Calculated properties

We ran HSE06 hybrid DFT on a two-dimensional structure of Hf<sub>4</sub>P<sub>2</sub>SeS<sub>3</sub>Cl<sub>2</sub> (remark: doubtful: it includes the strain energy of another functional's geometry) and found that its ΔE<sub>mix</sub> vs. isostructural 2D Hf<sub>2</sub>PS<sub>2</sub>Cl and 2D Hf<sub>2</sub>PSe<sub>2</sub>Cl is 2.562 meV atom⁻¹.
When a two-dimensional structure of Hf<sub>2</sub>PSeSCl is calculated with PET-OMAD-S (machine-learned potential), the ΔE<sub>mix</sub> vs. isostructural 2D Hf<sub>2</sub>PS<sub>2</sub>Cl and 2D Hf<sub>2</sub>PSe<sub>2</sub>Cl is -0.633 meV atom⁻¹.